First-principles data

HSE06-D3(BJ)//r2SCAN+rVV10 run on amorphous HfO2 with 6.7 OH per nm², reaction [C7H5O2]* + HfCl4 → Cl* + [C7H5O2]HfCl3* at a full inhibitor layer of benzoic acid (bound by PhCOOH + OH* → C7H5O2* + H2O; 5.0 per nm²), less one molecule per cell,, 1.19 nm² cell (remark: not checked against measurements; an unconfirmed saddle; one patch of a glass that a learned potential made) finished: ETS relative to the separated reactants = -0.06 eV, activation energy from the adsorbed state = 0.60 eV
transition-state theory on rev-vdW-DF2//r2SCAN+rVV10 run on Si(100)-(2×1), with one H on each dimer atom, carrying the product of Mo(MeCp)(CO)2(NO) → Mo(MeCp)(CO)(NO)* + CO, reaction MoH(MeCp)(CO)(NO)* + H2 → MoH2(CO)(NO)* + MeCpH, at a gas pressure of 10 Pa, in a 1.18 nm² simulation cell (remark: not checked against measurements; other bonds change too) finished: Arrhenius activation energy for desorption of the gaseous product at 250 °C = 1.70 eV, log10 k_des (k_des in s⁻¹) for the gaseous product at 250 °C = 1.7
transition-state theory on rev-vdW-DF2//r2SCAN+rVV10 run on clean Co(0001) surface, reaction HfCp2Cl2 → C10H9Cl2Hf* + H* (by C-H scission; HfCp2Cl2 = dichlorobis(cyclopentadienyl)hafnium), at a gas pressure of 10 Pa, in a 0.84 nm² simulation cell (remark: this method missed its lab check on sticking probabilities; crowded by its periodic images; the adsorbed molecule has a nearly broken bond; with estimated vibrations) finished: activation energy of the reaction from the adsorbed state, from the local Arrhenius slope at 250 °C = 0.85 eV, log k (base 10, k in s⁻¹) for the surface reaction from the adsorbed state at 250 °C = 3.8
ωB97M-V//r2SCAN+rVV10 run on methylated a-SiO₂ slab modeling SiOCH, bearing 2.8 Si-CH₃ groups and 1.4 OH groups per nm², reaction [C7H18NO2Si]* + Ru(tmm)(CO)3 → [C7H18NO2Si]Ru(tmm)(CO)2* + CO (Ru(tmm)(CO)3 = tricarbonyl(trimethylenemethane)ruthenium) at a full inhibitor layer of (3-aminopropyl)triethoxysilane (bound by APTES + H* → SiC7H18NO2* + C2H6O; 0.7 per nm²), cell footprint 1.45 nm² (remark: not checked against measurements; one patch of a glass that a learned potential made; the slab may have a lower form) finished: reaction energy from the separated reactants to the adsorbed products = -0.06 eV, ΔE, separated reactants → separated products = 0.14 eV
optB88-vdW//r2SCAN+rVV10 run on clean W(110) surface, reaction Hf(NEtMe)4 → C12H31HfN4* + H* (by C-H scission; Hf(NEtMe)4 = tetrakis(ethylmethylamido)hafnium) at a full inhibitor layer of butanethiol (bound by BuSH → C4H9S* + ½ H2; 6.1 per nm²), less one molecule per cell,, cell footprint 1.48 nm² (remark: not checked against measurements; a higher saddle may lie on the way; the reference layer relaxed to a lower form) finished: ETS relative to the separated reactants = 1.56 eV, activation energy from the adsorbed state = 2.53 eV, increase in TS energy caused by the inhibitor, relative to the uninhibited surface, each at its best site = 4.29 eV
transition-state theory on rev-vdW-DF2//r2SCAN+rVV10 run on hydroxylated monoclinic ZrO2(-111), with 4.5 bridging OH per nm², carrying the product of O-H* + Mo(MeCp)(CO)2(NO) → O-Mo(CO)2(NO)* + MeCpH, H2 adsorbed, cell footprint 1.33 nm² (remark: not checked against measurements; the reference surface relaxed to a lower form) finished: log10 of the rate coefficient for molecular desorption in s⁻¹ at 150 °C = 12.3, log10 of the rate coefficient for molecular desorption in s⁻¹ at 250 °C = 12.3, log10 of the rate coefficient for molecular desorption in s⁻¹ at 350 °C = 12.2, log10 of the rate coefficient for molecular desorption in s⁻¹ at 450 °C = 12.2
transition-state theory on rev-vdW-DF2//r2SCAN+rVV10 run on distorted cubic TaN(100), bare, MoO2Cl2 adsorbed on a full inhibitor layer of aniline (bound by aniline → C6H6N* + ½ H2; 3.9 per nm²), less one molecule per cell,, cell footprint 1.54 nm² (remark: not checked against measurements; its electronic state is in doubt; the ideal slab's distortion is peculiar to this cell; with estimated vibrations) finished: Arrhenius activation energy for molecular desorption (400 °C) = 5.06 eV, log10 of the rate coefficient for molecular desorption in s⁻¹ at 250 °C = -29.0, log10 of the rate coefficient for molecular desorption in s⁻¹ at 400 °C = -18.1, log10 of the rate coefficient for molecular desorption in s⁻¹ at 550 °C = -11.2
r2SCAN+rVV10 run on native-oxide model for ruthenium consisting of a disordered RuO₂ layer on Ru(0001) with 3.8 OH per square nanometre, bis(cyclopentadienyl)ruthenium adsorbed, cell footprint 1.57 nm² (remark: one patch of a glass that a learned potential made) finished: change in surface dipole moment per simulation cell upon adsorption (positive when its positive end faces outward) = 0.52 e Å, ΔΦ = -0.60 eV, ΔE_ZPE of adsorption = 0.03 eV, ΔS_ads (harmonic, 250 °C, 1 bar) = -167 J/(mol K)
transition-state theory on optB88-vdW//r2SCAN+rVV10 run on Ru(0001), with a quarter layer of O in hcp hollows (2×2), MoO2Cl2 adsorbed on a full inhibitor layer of (dimethylamino)trimethylsilane (bound by SiMe3(NMe2) → SiC3H9* + C2H6N*; 1.1 per nm²), less one molecule per cell,, 1.76 nm² cell (remark: not checked against measurements; with estimated vibrations) finished: Arrhenius activation energy for molecular desorption (400 °C) = 1.96 eV, log10 of the rate coefficient for molecular desorption in s⁻¹ at 250 °C = -1.8, log10 of the rate coefficient for molecular desorption in s⁻¹ at 400 °C = 2.5, log10 of the rate coefficient for molecular desorption in s⁻¹ at 550 °C = 5.1
rev-vdW-DF2//r2SCAN+rVV10 run on OH-terminated amorphous InGaZnO₄ (6.9 OH nm⁻²), reaction MoF6 → MoF5* + F* (with one of the surface's O pulled off it and onto the Mo), cell footprint 1.16 nm² (remark: r2SCAN+rVV10 missed its lab check on barriers; a lower, reacted state exists; an approximate top, which may be no true saddle; includes a rearrangement of the surface; one patch of a glass that a learned potential made; other bonds change too; the saddle covers only part of the step; the saddle may be that of another motion; the slab has a lower form) finished: activation energy from the adsorbed state = 0.08 eV
transition-state theory on r2SCAN+rVV10 run on bare Cu(111), reaction Hf(NMe2)4 → Hf(NMe2)3* + NMe2* (Hf(NMe2)4 = tetrakis(dimethylamido)hafnium) at a full inhibitor layer of butanoic acid (bound by nPrCOOH → C4H7O2* + ½ H2; 6.1 per nm²), 1.48 nm² cell, gas at 10 Pa (remark: not checked against measurements; a lower path may exist; a structure isn't fully relaxed; from a constrained structure, not a true saddle; the inhibitors move aside, over an unknown barrier; with estimated vibrations) finished: base-10 logarithm of the Arrhenius A factor for reaction from the adsorbed precursor state in s⁻¹ at 250 °C = 9.9, log k (base 10, k in s⁻¹) for the surface reaction from the adsorbed state at 250 °C = -49.4
ωB97M-V//r2SCAN+rVV10 run on amorphous Si₃N₄ with 4.3 × 10¹⁴ F/cm² and 4.3 × 10¹⁴ NH/cm², reaction Ru(dmbd)(CO)3 → RuC9H10O3* (in which the surface's Si-N bond parts; Ru(dmbd)(CO)3 = tricarbonyl(2,3-dimethylbutadiene)ruthenium), cell footprint 1.16 nm² (remark: not checked against measurements; its edge-sharing tetrahedra may be unusually reactive; one patch of a glass that a learned potential made; the slab has a lower form) finished: reaction energy from the separated reactants to the adsorbed products = -0.32 eV
r2SCAN+rVV10 run on hydroxylated wurtzite ZnO(0001), with 5.6 bridging OH per nm², reaction Hf(NEtMe)4 → Hf(NEtMe)3* + NEtMe* (with further changes of bonds; Hf(NEtMe)4 = tetrakis(ethylmethylamido)hafnium), 1.08 nm² cell (remark: this method missed its lab check on barriers; crowded by its periodic images; includes a rearrangement of the surface; the polar slab has an unscreened field) finished: activation energy from the adsorbed state = 0.64 eV
optB88-vdW//r2SCAN+rVV10 run on bare Ta(110), reaction Ru(EtCp)2 → Ru(EtCp)* + EtCp* (Ru(EtCp)2 = bis(ethylcyclopentadienyl)ruthenium), 1.23 nm² cell (remark: r2SCAN+rVV10 missed its lab check on barriers; a higher saddle may lie on the way; the adsorbed molecule has a nearly broken bond) finished: activation energy from the adsorbed state = 0.61 eV
transition-state theory on r2SCAN+rVV10 run on OH-terminated amorphous Ta₂O₅ (4.7 OH nm⁻²), reaction [C4H10O3P]* + Ru(tmm)(CO)3 → [C4H10O3P]Ru(tmm)(CO)2* + CO (Ru(tmm)(CO)3 = tricarbonyl(trimethylenemethane)ruthenium) at a full inhibitor layer of butylphosphonic acid (bound by BuPO3H2 + OH* → PC4H10O3* + H2O; 4.7 per nm²), at a gas pressure of 10 Pa, in a 1.27 nm² simulation cell (remark: not checked against measurements; a higher saddle may lie on the way; from a constrained structure, not a true saddle; one patch of a glass that a learned potential made; the separated products may be too high; the slab has a lower form; with estimated vibrations) finished: log10 of the net rate per site in s⁻¹ at 150 °C, ignoring competing reactions = -28.5, log10 of the net rate per site in s⁻¹ at 250 °C, ignoring competing reactions = -23.2, log10 of the net rate per site in s⁻¹ at 350 °C, ignoring competing reactions = -19.6
rev-vdW-DF2//r2SCAN+rVV10 run on amorphous WO3 with 4.1 OH per nm² (a model of tungsten's native oxide), reaction O-[C6H11]* + HfCl4 → O-HfCl3* + [C6H11]Cl at a full inhibitor layer of 3-hexyne (bound by hexyne + H* → C6H11*; 2.7 per nm²), 1.46 nm² cell (remark: not checked against measurements; from a constrained structure, not a true saddle; one patch of a glass that a learned potential made) finished: ETS relative to the separated reactants = 1.53 eV, activation energy from the adsorbed state = 1.86 eV
transition-state theory on HSE06-D3(BJ)//r2SCAN+rVV10 run on amorphous Si2N2O with 1.7 NH2, 3.4 OH and 3.4 NH per nm², reaction O-H* + MoCl5 → O-MoCl4* + HCl, 1.18 nm² cell, gas at 10 Pa (remark: r2SCAN+rVV10 missed its lab check on sticking probabilities; includes a surface proton's move; its edge-sharing tetrahedra may be unusually reactive; one patch of a glass that a learned potential made; the products lie above the transition state; the saddle may be that of another motion; the slab has a lower form) finished: log10 of the net rate per site in s⁻¹ at 150 °C, ignoring competing reactions = 1.6, log10 of the net rate per site in s⁻¹ at 250 °C, ignoring competing reactions = 3.8, log10 of the net rate per site in s⁻¹ at 350 °C, ignoring competing reactions = 4.1, log10 of the net rate per site in s⁻¹ at 450 °C, ignoring competing reactions = 4.1
transition-state theory on r2SCAN+rVV10 run on bare TiN(100), reaction [C5H4N]* + Mo(cht)(CO)3 → [C5H4N]Mo(cht)(CO)2* + CO (Mo(cht)(CO)3 = tricarbonyl(cycloheptatriene)molybdenum) at a full inhibitor layer of pyridine (bound by pyridine → C5H4N* + ½ H2; 4.5 per nm²), 1.78 nm² cell, gas at 10 Pa (remark: not checked against measurements; from a constrained structure, not a true saddle; its electronic state is in doubt; with estimated vibrations) finished: base-10 logarithm of the Arrhenius A factor for reaction from the adsorbed precursor state in s⁻¹ at 250 °C = 10.8, log k (base 10, k in s⁻¹) for the surface reaction from the adsorbed state at 250 °C = -42.8
transition-state theory on r2SCAN+rVV10 run on clean Mo(110) surface, reaction C3H9Si* → CH3* + C2H6Si* at a full inhibitor layer of chlorotrimethylsilane (bound by SiMe3Cl → SiC3H9* + Cl*; 2.0 per nm²), cell footprint 1.54 nm² (remark: this method missed its lab check on layers' densities and losses; the products may lie far above their lowest places; with estimated vibrations) finished: log kb (base 10, backward reaction, s⁻¹) at 250 °C = 9.7
r2SCAN+rVV10 run on H-terminated Si₀.₅Ge₀.₅(100)-(2×1) (one H per dimer atom), reaction Ge-H* + MoO2Cl2 → Ge-MoO2Cl* + HCl, cell footprint 1.22 nm² (remark: one random arrangement of the alloy) finished: dTS(H–Cl) of the bond formed in the reaction = 1.53 Å, dTS(Mo–Ge) of the bond formed in the reaction = 2.75 Å, Ge–H separation at the saddle point for the bond that breaks = 1.92 Å, lower bound on ν_imag of the transition state = 426 cm^-1
transition-state theory on optB88-vdW//r2SCAN+rVV10 run on wurtzite CoO(0001) with 5.7 bridging OH per nm² (a model of native cobalt oxide), HfCl4 adsorbed on a full inhibitor layer of butylphosphonic acid (bound by BuPO3H2 → PC4H10O3* + H*; 2.8 per nm²), cell footprint 1.40 nm² (remark: not checked against measurements; it binds more strongly between the inhibitors; this method nearly closes the oxide's gap; with estimated vibrations) finished: Arrhenius activation energy for molecular desorption (250 °C) = 1.67 eV, log10 of the rate coefficient for molecular desorption in s⁻¹ at 150 °C = -1.4, log10 of the rate coefficient for molecular desorption in s⁻¹ at 250 °C = 2.4, log10 of the rate coefficient for molecular desorption in s⁻¹ at 350 °C = 5.0
rev-vdW-DF2//r2SCAN+rVV10 run on hydroxyl-covered hexagonal La₂O₃(0001) (OH coverage 10.0 nm⁻²), reaction MoO2Cl2 → MoO2Cl* + Cl* at a full inhibitor layer of aniline (bound by aniline + OH* → C6H6N* + H2O; 3.3 per nm²), cell footprint 1.20 nm² (remark: not checked against measurements; from a constrained structure, not a true saddle; the constraint may raise the top; the slab has a lower form; the surface has many forms, and lower ones may exist) finished: ETS relative to the separated reactants = 0.32 eV, activation energy from the adsorbed state = 0.96 eV, increase in TS energy caused by the inhibitor, relative to the uninhibited surface, each at its best site = 2.98 eV
transition-state theory on r2SCAN+rVV10 (no better than guessing on published processes) run on bare Cu(111) versus hydroxylated rutile SnO2(110), with 4.7 terminal OH and 4.7 bridging OH per nm², initial uptake of (cyclopentadienyl)tris(dimethylamido)hafnium with no inhibitor, precursor at 10 Pa (remark: this method missed its lab check on sticking probabilities; first steps on ideal surfaces, not a film's selectivity; this approach missed its lab check on selectivity; uptake on Cu(111) may be too high; uptake on SnO2 may be too high) finished: decadic logarithm of the uptake rate ratio r(Cu(111))/r(SnO₂) at 150 °C = 0.0, decadic logarithm of the uptake rate ratio r(Cu(111))/r(SnO₂) at 250 °C = -0.1, decadic logarithm of the uptake rate ratio r(Cu(111))/r(SnO₂) at 350 °C = -0.8
transition-state theory on optB88-vdW//r2SCAN+rVV10 run on Cu2O(100) with 5.6 bridging OH per nm² (a model of copper's native oxide), carrying the product of O-H* + Ru(EtCp)(NC4H4) → O-Ru(EtCp)* + pyrrole, reaction Ru(EtCp)* + H2 → RuH(EtCp)* + H* (with that H on an atom that held the fragment), at a gas pressure of 10 Pa, in a 1.43 nm² simulation cell (remark: not checked against measurements; a lower path may exist; the precursor's own reaction is doubtful; the product can fall back, so it assumes a further step that takes 1 s; with estimated vibrations) finished: log10 of the net rate per site in s⁻¹ at 150 °C, ignoring competing reactions = -19.2, log10 of the net rate per site in s⁻¹ at 250 °C, ignoring competing reactions = -17.5, log10 of the net rate per site in s⁻¹ at 350 °C, ignoring competing reactions = -16.3, log10 of the net rate per site in s⁻¹ at 450 °C, ignoring competing reactions = -15.5
r2SCAN+rVV10 run on OH-terminated amorphous Al₂O₃ (7.2 OH nm⁻²), reaction O-H* + WF6 → O-WF5* + HF at a full inhibitor layer of (dimethylamino)trimethylsilane (bound by SiMe3(NMe2) + H* → SiC3H9* + C2H7N; 2.7 per nm²), cell footprint 1.11 nm² (remark: one patch of a glass that a learned potential made; the slab has a lower form) finished: Bader charge of the reacting O atom at the transition state = -1.27 e, Bader charge of the reacting H atom at the transition state = 0.69 e, Bader charge of the reacting W atom at the transition state = 3.41 e, Bader charge of the reacting F atom at the transition state = -0.70 e
transition-state theory on optB88-vdW//r2SCAN+rVV10 (no better than guessing on published processes) run on bare Ru(0001) versus amorphous Si2N2O with 1.7 NH2, 3.4 OH and 3.4 NH per nm², initial uptake of (1-ethyl-1,4-cyclohexadiene)(ethylbenzene)ruthenium with no inhibitor, under 10 Pa of precursor (remark: r2SCAN+rVV10 missed its lab check on sticking probabilities; first steps on ideal surfaces, not a film's selectivity; one patch of a glass that a learned potential made; the limits are for a further step that takes 1 s or no time; the slab has a lower form; this approach missed its lab check on selectivity; uptake on Ru(0001) may be too high; uptake on Si2N2O may be too low) finished: lower bound on the orders of magnitude by which uptake is faster on Ru(0001) than on Si₂N₂O at 150 °C = 10.4, lower bound on the orders of magnitude by which uptake is faster on Ru(0001) than on Si₂N₂O at 250 °C = 9.8, lower bound on the orders of magnitude by which uptake is faster on Ru(0001) than on Si₂N₂O at 350 °C = 9.3, upper limit of the log10 uptake-rate ratio Ru(0001)/Si₂N₂O at 150 °C = 13.9, upper limit of the log10 uptake-rate ratio Ru(0001)/Si₂N₂O at 250 °C = 15.1, upper limit of the log10 uptake-rate ratio Ru(0001)/Si₂N₂O at 350 °C = 15.9